Computed values

- α-Al2O3 (R-3c), Na on Al's site: HSE06 hybrid DFT shortest Na–O separation, defect charge 0 1.94 Å, off-center displacement of Na (charge state 0) 0.32 Å, shortest Na–O separation, defect charge -1 2.03 Å, off-center displacement of Na (charge state -1) 0.18 Å, shortest Na–O separation, defect charge -2 2.03 Å, off-center displacement of Na (charge state -2) 0.15 Å
- wurtzite beryllium monoxide (P63mc, No. 186), interstitial sodium (Na_i): HSE06 hybrid DFT (remark: this charge state isn't settled) shortest Na–O separation, defect charge -1 1.90 Å